Simulation summary

Cs2SiF6 (space group Fm-3m), +1% uniaxial strain along [111]; hybrid DFT (HSE06); calculated band gap: 9.40 eV